## Ge₄MnO₁₂Y₂ (space group Cmme)
r²SCAN+U results
electrons per atom (filled shells, Ge 4p): 1.0
band centre from the valence band top (filled shells, Ge 4p): -5.69 eV
electrons per atom (filled shells, O 2p): 5.0
band centre from the valence band top (filled shells, O 2p): -3.95 eV